First-principles data

NbPtAl in F-43m by r2SCAN with spin-orbit coupling => band gap with spin-orbit coupling in r2SCAN 0.17 eV